According to r2SCAN meta-GGA, an O atom (bonded to 2 Ga and 2 Zn; 3.87 Å from the defect) at an O vacancy (charge 0; the missing O was bonded to 2 Ga and 1 Zn; nearest metals Ga at 1.6 Å, Zn at 1.6 Å, Ga at 1.7 Å, Zn at 3.1 Å and In at 3.3 Å) in InGaZnO₄ with an amorphous structure (remark: not checked against measurements; a learned potential made the glass; with the core hole its sign may differ) has an initial-state O 1s binding-energy shift (relative to its element's mean in the defect-free film) of -0.11 eV and an initial-state O 1s binding-energy shift (relative to the same atom without the defect) of 0.18 eV.